First-principles data

[r2SCAN+rVV10] α-quartz SiO2(0001) with 9.7 geminal silanols per nm², etch step (*O)2Si(OH)2 + HF(g) + H2O(g) → (*O)2SiF(OH) + H2O(g) + H2O(g) (HF replacing OH, with H2O as the proton's relay), 1.44 nm² cell: zero-point energy contribution to the activation energy from the adsorbed state = 0.01 eV, zero-point energy correction to the transition-state energy, relative to the separated reactants = 0.20 eV, ZPVE correction to the pre-reaction co-adsorption energy of both molecules = 0.19 eV, ZPE correction to the reaction energy (separated reactants → separated products) = 0.00 eV
[r2SCAN+rVV10] otherwise H-covered Si(001)-2×1, with one Ga atom in the nearest like top site that isn't bonded to the site, reaction SiHCl3(g) → SiHCl2* + Cl* (dissociative adsorption) at the two atoms of one dimer (bare Si and bare Si), no H on Ga, 2.36 nm² cell: ZPE contribution to the surface reaction barrier E_a, referenced to the adsorbed reactant = -0.02 eV, zero-point energy correction to the transition-state energy relative to the separated reactants = -0.01 eV, ZPE shift of the initial-state adsorption energy (before reaction) = 0.01 eV, zero-point energy correction to the reaction energy from the separated reactants to the product = 0.03 eV
[r2SCAN+rVV10] otherwise clean Si(001)-2×1, with one P atom just under the site, reaction SiH2* → SiH* + H* (decomposition of an adsorbed fragment; the group's H moves to a surface Si atom that is two bonds from its site) bridging the two atoms of one dimer (Si and Si), 2.36 nm² cell: ZPE contribution to the activation energy = -0.10 eV, ZPE contribution to the reaction energy ΔE = 0.00 eV
[r2SCAN+rVV10] 2×1-reconstructed Si(001), otherwise H-terminated, reaction SiHCl* → Si* + HCl(g) (elimination from an adsorbed fragment; the group's Cl leaves with one of its own H atoms) bridging neighbouring atoms of two dimers in one row (Si and Si), lateral cell area of 2.36 nm² (remark: the reference surface relaxed to a lower form): ZPE contribution to the activation energy = -0.11 eV, ΔE_ZPE of the reaction, with the products at infinite separation = -0.08 eV
[r2SCAN+rVV10] (100)-(2×1) Si₀.₅Ge₀.₅ with one Cl on each dimer atom, etch step (*Ge)(*Si)SiCl2 + HCl(g) → (*Ge)SiCl3 + *SiH (HCl breaking the Si-Si back bond; once the site has reacted with 1 Cl2), A = 1.22 nm² per surface cell (remark: includes the strain of a crowded layer; one random arrangement of the alloy): zero-point energy contribution to the activation energy from the adsorbed state = -0.05 eV, zero-point energy correction to the transition-state energy, relative to the separated reactants = -0.02 eV, zero-point energy change upon adsorption prior to reaction = 0.03 eV, zero-point energy correction to the reaction energy, from separated reactants to product = 0.08 eV
[r2SCAN+rVV10] bare Rh(111), reaction N2H4 → NHNH2* + H* (dissociative adsorption), 0.99 nm² cell (remark: r2SCAN+rVV10's magnetism here may be an artefact): ZPE contribution to the surface reaction barrier E_a, referenced to the adsorbed reactant = -0.23 eV, zero-point energy correction to the transition-state energy relative to the separated reactants = -0.15 eV, ZPE shift of the initial-state adsorption energy (before reaction) = 0.08 eV, zero-point energy correction to the reaction energy from the separated reactants to the product = -0.11 eV
[r2SCAN+rVV10] β-Si3N4(0001) with 6.0 NH2 and 6.0 NH per nm², etch step (*N)2SiF2 + HF(g) + MeOH(g) → (*N)SiF3 + *NH + CH3OH(g) (HF breaking the Si-N back bond, with MeOH as the proton's relay; once the site has reacted with 1 HF; the site also has a dative bond to *NH2), 1.50 nm² cell (remark: a lower adsorbed state, with the proton already passed, may exist): zero-point contribution to the activation barrier measured from the adsorbed reactant = 0.02 eV, ΔE_ZPE (coadsorption of both molecules, before reaction) = 0.12 eV
[r2SCAN+rVV10] bare monoclinic HfO2(-111), reaction ZrCl4 → ZrCl3* + Cl* (dissociative adsorption), 1.31 nm² cell: ZPE contribution to the surface reaction barrier E_a, referenced to the adsorbed reactant = -0.01 eV, zero-point energy correction to the transition-state energy relative to the separated reactants = 0.04 eV, ZPE shift of the initial-state adsorption energy (before reaction) = 0.04 eV, zero-point energy correction to the reaction energy from the separated reactants to the product = 0.04 eV
[r2SCAN+rVV10] otherwise H-covered Ge(001)-2×1, reaction AsH2C(CH3)3(g) → AsHC(CH3)3* + H* (dissociative adsorption) at the two atoms of one dimer (bare Ge and bare Ge), 2.56 nm² cell: ZPE contribution to the surface reaction barrier E_a, referenced to the adsorbed reactant = -0.08 eV, zero-point energy correction to the transition-state energy relative to the separated reactants = -0.06 eV, ZPE shift of the initial-state adsorption energy (before reaction) = 0.03 eV, zero-point energy correction to the reaction energy from the separated reactants to the product = 0.00 eV
[r2SCAN+rVV10] pristine TiN(100) surface, reaction MoO2Cl* → MoO2* + Cl* (further dissociation; following MoO2Cl2 → MoO2Cl* + Cl*; the grafted Mo is bonded to one N and one Ti of the surface), lateral cell area of 1.16 nm² (remark: other bonds change too): ZPE contribution to the activation energy = -0.01 eV, ZPE contribution to the reaction energy ΔE = -0.01 eV
[r2SCAN+rVV10] otherwise uncovered (10-10) surface of In₀.₂₅Ga₀.₇₅N, reaction Mg(C5H5)2(g) + NH2* → NH(MgC5H5)* + C5H6(g) (exchange with a surface group; the two bonds swap partners) at a surface Ga atom, with an H-terminated N neighbour, 1.39 nm² supercell (remark: crowded by its periodic images; one random arrangement of the alloy; the saddle covers only a later part of the step): zero-point vibrational correction to E_a, from the start of the path = -0.11 eV, zero-point energy correction to the transition-state energy relative to the separated reactants = -0.07 eV
[r2SCAN+rVV10] AlN(10-10), with one NH2 on each top Al and one H on each top N, reaction N-AlMe(OiPr)* + H → N-Al(OiPr)(CH2)* + H2 (hydrogen abstraction by a radical; following N-H* + AlMe2(OiPr) → N-AlMe(OiPr)* + CH4; the grafted Al is bonded to one N and one NH2 of the surface), 0.93 nm² cell: ZPE contribution to the surface reaction barrier E_a, referenced to the adsorbed reactant = -0.14 eV, zero-point energy correction to the transition-state energy relative to the separated reactants = -0.05 eV, ZPE shift of the initial-state adsorption energy (before reaction) = 0.09 eV, ZPE correction to the reaction energy, separated reactants → separated products = -0.08 eV
[r2SCAN+rVV10] bare Mo(110), reaction AlHMe2 → AlMe2* + H* (dissociative adsorption), 1.12 nm² cell: ZPE contribution to the surface reaction barrier E_a, referenced to the adsorbed reactant = -0.06 eV, zero-point energy correction to the transition-state energy relative to the separated reactants = -0.03 eV, ZPE shift of the initial-state adsorption energy (before reaction) = 0.04 eV, zero-point energy correction to the reaction energy from the separated reactants to the product = 0.02 eV
[r2SCAN+rVV10] otherwise clean silicon(001)-2×1 with one tin atom in the nearest like top site not bonded to the site, reaction Cl* + H* → HCl(g) (recombinative desorption) at neighbouring atoms of two dimers in one row (Si-Cl and Si-H), lateral cell area of 2.36 nm² (remark: the saddle may be that of another motion): ZPE contribution to the activation energy = -0.05 eV
[r2SCAN+rVV10] pristine IrO₂(110) surface, etch step CH3Cl(g) → CH3 (on 1 Ir) + Cl (on 1 Ir) (CH3Cl breaking its C-Cl bond), A = 1.20 nm² per surface cell: zero-point energy contribution to the activation energy from the adsorbed state = -0.10 eV, zero-point energy correction to the transition-state energy, relative to the separated reactants = -0.04 eV, zero-point energy change upon adsorption prior to reaction = 0.06 eV, zero-point energy correction to the reaction energy, from separated reactants to product = 0.04 eV
[r2SCAN+rVV10] α-AlF₃(01-12) at its fivefold-coordinated site, ligand transfer F* + Sn(acac)2 → acac* + SnF(acac), which hands acac to a top Al atom (originally bonded to 5 F), A = 1.92 nm² per surface cell (remark: the saddle covers only a later part of the step; the saddle may be that of another motion): zero-point vibrational energy correction to the reaction barrier from the path's starting geometry = 0.00 eV, zero-point energy correction to the transition-state energy, relative to the separated reactants = 0.01 eV
[r2SCAN+rVV10] otherwise clean silicon(001)-2×1 with one carbon atom in the nearest like top site not bonded to the site, reaction SiH3* → SiH2* + H* (decomposition of an adsorbed fragment; the group's H moves to a surface Si atom that is three or more bonds from its site, and its Si atom bonds to a surface Si atom that is bonded to its site) at the two atoms of one dimer (Si-SiH3 and Si-H), lateral cell area of 2.36 nm² (remark: a bare dimer is flat rather than buckled in some state; a structure isn't fully relaxed; its electronic state is in doubt): ZPE contribution to the activation energy = -0.06 eV
[r2SCAN+rVV10] adsorbate-free InN(10-10), reaction NH3(g) → NH2* + H* (dissociative adsorption; NH2 goes to the In atom and H to the N atom) at two bonded surface atoms (bare In and bare N), lateral cell area of 1.61 nm²: ZPE contribution to the surface reaction barrier E_a, referenced to the adsorbed reactant = -0.14 eV, zero-point energy correction to the transition-state energy relative to the separated reactants = -0.04 eV, ZPE shift of the initial-state adsorption energy (before reaction) = 0.10 eV, zero-point energy correction to the reaction energy from the separated reactants to the product = 0.09 eV
[r2SCAN+rVV10] otherwise H-covered Ge(001)-2×1, reaction Ge2H6(g) → GeH3* + GeH3* (dissociative adsorption; GeH3 goes to the Sn atom and GeH3 to the Ge atom) at the two atoms of one dimer (bare Ge and bare Sn), 2.56 nm² cell: ZPE contribution to the surface reaction barrier E_a, referenced to the adsorbed reactant = -0.07 eV, zero-point energy correction to the transition-state energy relative to the separated reactants = -0.06 eV, ZPE shift of the initial-state adsorption energy (before reaction) = 0.01 eV